Simulation summary

tetragonal Ir<sub>2</sub>ZrIn intermetallic (space group I4/mmm, tetragonal) by DFT-r2SCAN -> average Bader volume of Zr 12.1 Å^3
brannerite-type ZnV<sub>2</sub>O<sub>6</sub>, substitutional Si impurity at the vanadium site, under the most favorable growth conditions for the defect by r2SCAN with HSE06 band edges -> defect formation energy at mid-gap 2.02 eV
monoclinic Ag<sub>2</sub>IrO<sub>4</sub> (silver iridium oxide) (space group C2/m, monoclinic) by DFT-r2SCAN -> zz component of the Ir electric-field-gradient tensor in its principal axis system -10.1 ×10²¹ V/m², η<sub>Q</sub>(Ir) 0.51, absolute value of eQV_zz/h at the iridium nucleus 198 MHz, highest nuclear quadrupole resonance frequency of iridium 103 MHz
tetragonal CuBe<sub>2</sub>GaSe<sub>4</sub> (copper beryllium gallium selenide) (space group I-42m, tetragonal) by GW (G0W0@r2SCAN) -> calculated smallest direct gap 3.09 eV, calculated E<sub>g</sub>^SOC 3.03 eV, calculated smallest direct gap including spin–orbit coupling (SOC) 3.03 eV
NiRh5Pt6 (space group Immm) by r2SCAN with spin–orbit coupling -> Ni orbital magnetic moment (spin quantization axis along b) 0.042 μ_B, Ni orbital moment for magnetization along the a axis 0.022 μ_B
Ni<sub>9</sub>MnVNb (space group R3m) by r2SCAN with spin–orbit coupling -> orbital magnetic moment of manganese with spins along c 0.015 μ_B, Mn orbital moment for magnetization along the a axis 0.014 μ_B
rhombohedral P2 Se6 Ti1 (space group R3, rhombohedral) by r2SCAN+rVV10 -> rms vibrational amplitude of titanium in the c direction at 298 K 0.124 angstrom, u<sub>rms</sub> of Ti perpendicular to c at 298 K 0.094 angstrom, rms vibrational amplitude of phosphorus in the c direction at 298 K 0.111 angstrom, u<sub>rms</sub> of P perpendicular to c at 298 K 0.097 angstrom, rms vibrational amplitude of selenium in the c direction at 298 K 0.125 angstrom, u<sub>rms</sub> of Se perpendicular to c at 298 K 0.112 angstrom
monoclinic MgGa<sub>4</sub>O<sub>7</sub> (magnesium gallium oxide) (space group C2/c, monoclinic), Ga self-interstitial by r2SCAN with HSE06 band edges (remark: further charges may be stable) -> transition level (+/3+) above E<sub>v</sub> 3.27 eV, transition level (+/3+) below E<sub>c</sub> 1.24 eV